Simulation summary

NaGa4 (I4/mmm) | DFT-r2SCAN | E_f: -0.18 eV/atom